Computed values

ilmenite-type TiCdO3
functional: the study of doping limits (r²SCAN, against HSE06's band edges)
p-type Fermi level limit above Ev: 1.70 eV
n-type Fermi-level pinning position below the conduction band edge: 0.88 eV